First-principles data

When HF2⁻-induced splitting of ScF2(H2O)-OSc(OH)2(H2O) (Sc2O3 model cluster) at its Sc–O bond under aqueous conditions (with 3 extra explicit water molecules and 1 M etchant, route where the new group first attaches to the metal) is calculated with PBE0-D3(BJ)/SMD//B3LYP-D4 (remark: this method missed its lab check; includes the metal's uptake of water; the metal may hold too few waters; forms with a further bridge, which can be much lower, were left out), the ΔG_RC relative to isolated reactants (T = 25 °C) is -76.7 kJ mol⁻¹, the Gibbs energy of activation Δ‡G for TS1 measured from the isolated reactants (formation of the Sc-F bond, 25 °C) is -41.8 kJ mol⁻¹, the ΔG for forming the first intermediate, with the bond unbroken and a new non-water ligand on the metal, from the separate reactants at 25 °C is -98.9 kJ mol⁻¹, the free energy of the second transition state (formation of the Sc–F bond) relative to the isolated reactants at 25 °C is -75.8 kJ mol⁻¹, the ΔG(separated reactants → Int2) at 25 °C, with the bond still intact and a new ligand other than water on the metal is -112.4 kJ mol⁻¹ and the Gibbs free energy of TS3 (2 H transfers) relative to the separated reactants at 25 °C is -84.9 kJ mol⁻¹.